When Rb₃Au₈Sn₆ (space group No. 12) is calculated with r2SCAN, the net magnetic moment is 0.00 μB per atom.
We ran r²SCAN+D4 on P₃NF₆ (space group No. 176) and found that its net magnetic moment is 0.00 μB per atom.